rev-vdW-DF2 run on W in place of one Si atom 5.0 Å below the Ni/Si-terminated NiSi(010) surface, axes b < a < c (remark: this method missed its lab check on pure metals) finished: substitution energy (W taken from solid W, Si returned to solid Si) = 3.24 eV
HSE06 on r2SCAN geometries run on a-InGaZnO₄ (cooling rate 270 K/ps), O atom (bonded to 1 In, 1 Ga and 2 Zn at 1.87 to 2.39 Å), pristine structure from quench run 2 (remark: such values missed their lab check; a learned potential made the glass) finished: quadrupole coupling C_Q of ¹⁷O = 1.87 MHz
HSE06 run on interstitial F in a stack of amorphous Al2O3 between W(110) electrodes with 6.2 more O per nm², 1.8 Å from the electrode's outer plane at interface 1, 8.8×10¹³ per cm² (remark: one site in one model; only its sign was checked against measurements) finished: shift of the electron barrier (positive if the effective work function rises) = 0.23 eV
r2SCAN run on amorphous In-Ga-O with In:Ga = 1:1, In atom (bonded to 5 O; 3.21 Å from the defect) at an O vacancy (charge +2; the missing O was bonded to 2 In and 1 Ga; nearest metals In at 2.1 Å, Ga at 2.5 Å, In at 2.6 Å, In at 3.2 Å and In at 3.3 Å) (remark: not checked against measurements; a learned potential made the glass; includes a lasting rearrangement of the glass; without the cell's charged background, about 0.2 eV higher per unit of positive charge; with the core hole its sign may differ) finished: initial-state In 1s binding-energy shift (relative to its element's mean in the defect-free film) = 0.08 eV, initial-state In 1s binding-energy shift (relative to the same atom without the defect) = 0.14 eV
r2SCAN+rVV10 run on amorphous GaF₃ (a-GaF₃), reaction Ga(CH3)3* → Ga vacancy + Ga(CH3)3(g) at a top Ga atom (originally bonded to 5 F), 1.39 nm² slab cell (remark: not checked against measurements; a state may be metastable; one site of one small amorphous model) finished: desorption energy of the etch product = 1.99 eV
ωB97M-V//ωB97X-D3(BJ) run on gas-phase dissociation SnMe2(OH)2⁻ → SnMe2(OH) + OH⁻ (remark: not checked against measurements) finished: dissociation energy at 0 K = 2.35 eV
r2SCAN run on P21/c Hf₀.₅Zr₀.₅O₂ with 12.5% of the cations replaced by Sn, zero stress, one Hf₁₄Zr₁₄Sn₄O₆₄ special quasirandom structure (SQS) (remark: not checked against measurements) finished: shortest edge of the pseudocubic cell = 5.134 Å, middle edge of the pseudocubic cell = 5.178 Å, longest edge of the pseudocubic cell = 5.335 Å
PBEsol + Boltzmann transport with electron-phonon scattering run on β1-NiZn (space group P4/mmm) (remark: the same calculation in r2SCAN missed its lab check) finished: phonon-limited resistivity at 295 K (along a) = 4.79 μΩ cm, phonon-limited resistivity at 295 K (along c) = 2.37 μΩ cm, phonon-limited resistivity at 295 K (from the conductivity's mean over directions) = 3.57 μΩ cm, electron mean free path at 295 K, as ρλ over the phonon-limited resistivity = 27.0 nm
transition-state theory on ωB97M-V//r2SCAN+rVV10 run on amorphous Al2O3 with 7.2 OH per nm², reaction Mo(CO)6 → Mo(CO)5* + CO at a full inhibitor layer of HCOOH (bound by HCOOH + OH* → CHO2* + H2O; 4.5 per nm²), less one molecule per cell,, 1.11 nm² cell, gas at 10 Pa (remark: not checked against measurements; one patch of a glass that a learned potential made; the slab has a lower form; with estimated vibrations) finished: log10 of the net rate per site in s⁻¹, ignoring competing reactions (150 °C) = -7.4, log10 of the net rate per site in s⁻¹, ignoring competing reactions (250 °C) = -5.9, log10 of the net rate per site in s⁻¹, ignoring competing reactions (350 °C) = -4.9
RPBE run on intergranular diffusion of Au along the Σ5 (210)[001] symmetrical tilt boundary in fcc Cu (remark: the same calculation in r2SCAN missed its lab check) finished: energy of the substitutional Au above the most stable state of Au there = 0.00 eV, energy of the pair of substitutional Au and a vacancy on Cu sites above the most stable state of Au there = 0.24 eV, energy of the Au interstitial or interstitialcy above the most stable state of Au there = 0.28 eV
HSE06-D3(BJ)//r2SCAN+rVV10 run on H-precovered Si₀.₅Ge₀.₅(001)-(2×1), reaction site excepted, under −2.0% epitaxial strain to match Si, reaction SiH2Cl2(g) → SiH2Cl* + Cl* (dissociative adsorption; SiH2Cl goes to the Ge atom and Cl to the Si atom) at the two atoms of one dimer (bare Si and bare Ge), in-plane supercell area 2.36 nm² (remark: r2SCAN+rVV10 missed its lab check on barriers; a barrierless path may exist; one random arrangement of the alloy) finished: activation barrier (from the adsorbed state) = 0.15 eV, transition-state energy (relative to the separated reactants) = -0.39 eV, reverse barrier = 1.89 eV, overall barrier (largest rise from any state to a later one) = 0.15 eV
LDA run on perovskite polymorph of PbTiO₃, film orientation (001), biaxial strain +3%, space group Amm2 (No. 38), pseudocubic frame with a ≤ b (remark: the same calculation in r2SCAN+rVV10 missed its lab check; functionals give different space groups; the cell is polar, so this may be a frozen ferroelectric's response; r2SCAN+rVV10 missed a lab check of how strain shifts anatase's soft mode) finished: soft-mode frequency along a = 49 cm-1, soft-mode frequency along b = 49 cm-1, soft-mode frequency along c = 72 cm-1, soft-mode share of the ionic permittivity along a = 0.88, soft-mode share of the ionic permittivity along b = 0.88, soft-mode share of the ionic permittivity along c = 0.74
DD-r2SCAN run on wurtzite zinc oxide, V_Zn–Li_Zn center, ground-state configuration in each charge state (remark: not checked against measurements) finished: relaxation volume (charge -1, Fermi level at the valence band top) = 0.7 Å³, relaxation volume (charge -1, Fermi level at the conduction band bottom) = -1.8 Å³, slope of the formation energy with tensile biaxial strain in the (001) plane (charge -1, Fermi level at the valence band top) = -2 meV/%, slope of the formation energy with tensile strain under uniaxial stress along [100] (charge -1, Fermi level at the valence band top, minimum over orientations) = -1 meV/%, slope of the formation energy with tensile strain under uniaxial stress along [100] (charge -1, Fermi level at the valence band top, maximum over orientations) = 0 meV/%
PBEsol (partly with r2SCAN force constants) + T-matrix and Boltzmann transport run on C (carbon) (space group Fd-3m, #227), Clᵢ, [defect] = 1×10²⁰ cm⁻³, q = +1, ignoring scattering from mobile carriers (remark: the same calculation in r2SCAN missed its lab check on dopants that give free carriers; from a small supercell, whose images affect the defect strongly) finished: mean phonon-defect scattering rate from the force-constant change alone (4 THz) = 1.2 ns⁻¹, mean phonon-defect scattering rate from the force-constant change alone (6 THz) = 9.8 ns⁻¹, mean phonon-defect scattering rate from the force-constant change alone (8 THz) = 90 ns⁻¹, mean phonon-defect scattering rate from the force-constant change alone (12 THz) = 90 ns⁻¹, mean phonon-defect scattering rate from the force-constant change alone (16 THz) = 130 ns⁻¹, mean phonon-defect scattering rate from the force-constant change alone (24 THz) = 180 ns⁻¹
r2SCAN-D4/SMD//B3LYP-D4 run on hydrolytic cleavage of the silicon–carbon bond in SiF₃-CH₂SiH₃ (a molecular model for SiC or SiCO) by H₃O⁺ in aqueous acid, 3 additional explicit H₂O, etchant at 1 mol L⁻¹, alternative pathway (associative) rather than the lowest found (remark: this method missed its lab check; probably too high, as the hydronium must stay beside the bond) finished: Gibbs energy barrier at 25 °C (largest rise from the reactants or any minimum reached first) = 166.6 kJ/mol
HSE06 run on HfO₂ (hafnium oxide) (space group P4₂/nmc, #137), La_Hf, each chemical potential set to the energy per atom of the pure element (remark: a hybrid suits this metal reservoir poorly; not checked against measurements) finished: formation energy with Fermi level in mid gap = 1.48 eV, most stable charge with Fermi level in mid gap = -1 e, formation energy with Fermi level at valence band top (charge -1) = 4.63 eV, formation energy with Fermi level at valence band top (charge -2) = 10.48 eV
HSE06 on r2SCAN+rVV10 geometries run on tetragonal P42/nmc Hf₀.₅Zr₀.₅O₂ with Sm substituting 6.25% of the cation sites and charge-compensating vacancies on 1.56% of the O sites, zero stress, one Hf₁₅Zr₁₅Sm₂O₆₃ special quasirandom structure (SQS) (remark: not checked against measurements; the tetragonal cell is distorted, and is tetragonal only on average; 4f levels left out) finished: computed band gap (counting any defect levels) = 5.7 eV
LC-ωPBE-D3(BJ)/SMD//B3LYP-D4 run on aqueous cleavage of the Ge-O bond of GeH3-OH by H2O2 (keeping its O-O bond), with 3 extra explicit water molecules and 1 M etchant, via an associative route (remark: this method missed its lab check; no saddle was found, so a constrained structure stands in for it) finished: Gibbs energy of the second transition state relative to the separated reactants (Ge-O breaks, 25 °C) = 33.8 kJ/mol
r2SCAN+rVV10 run on free-standing (110) slab of polar orthorhombic (Pca21) Hf₀.₅Zr₀.₅O₂ with 8 cation layers, polarization along c, alternating Hf and Zr planes, 2 O per 37 Å² cell on each surface replaced by 2 F each (remark: not checked against measurements) finished: mean bond length in cation layer 1 (counted from the surface, mean of both faces) = 2.053 Å, mean bond length in cation layer 2 (counted from the surface, mean of both faces) = 2.120 Å, mean bond length in cation layer 3 (counted from the surface, mean of both faces) = 2.134 Å, mean bond length in cation layer 4 (counted from the surface, mean of both faces) = 2.134 Å
rev-vdW-DF2 run on Mo(110) with H at the transition state for inward diffusion, the most weakly bound atom of an adsorbed layer of 14.3 H atoms/nm² (8 per cell), with the others left on the surface, between its most stable site up to 2.15 Å deep and that 2.15 to 4.3 Å deep finished: vibrational frequency of H in the fixed host (lower of two modes across the path) = 1363 cm⁻¹, vibrational frequency of H in the fixed host (higher of two modes across the path) = 2020 cm⁻¹
rev-vdW-DF2 run on TaH(CH₃)₃Cl(ads) on Al₃Ta(110) with Al termination finished: Ta-Cl bond length within the adsorbate = 2.54 Å, Ta-H bond length within the adsorbate = 1.84 Å
r2SCAN+rVV10 on rev-vdW-DF2 geometries run on one Nb atom on free-standing monolayer 1H-TaS2 with two S vacancies, one in each face and as close as they can be (remark: this method missed its lab check; noisy, as this method makes the sheet falsely magnetic; a lower state that displaces an atom of the sheet isn't counted) finished: binding energy (at its deepest site, against the free atom, positive if bound) = 6.29 eV, energy relative to an adatom on the pristine sheet (at its deepest site) = -0.36 eV
B2GP-PLYP-D3(BJ)//ωB97X-D3(BJ) run on H atom loss from gaseous AlH(OSiH₃) to form Al(OSiH₃) (remark: not checked against measurements) finished: bond dissociation energy at 0 K = 1.40 eV
r2SCAN run on Ag at the metal/ceramic-type coincidence boundary joining Cu(111) to the Si-terminated (111) face of 3C-SiC, solute coverage 1 atom per 0.72 nm², 13:9 coincidence cell, 13.9° rotation, SiC strained -1.4% and -1.4% (remark: not checked against measurements; an idealized interface, with no sites tried inside the SiC) finished: segregation energy from a substitutional site in bulk Cu (negative if bound) (most stable site) = -0.09 eV